Simulation summary

| compound | symmetry | method | incompressibility [GPa] |
|---|---|---|---|
| MnNiSb₆ | C2/m | PET-OMat-S (machine-learned potential) | 63 |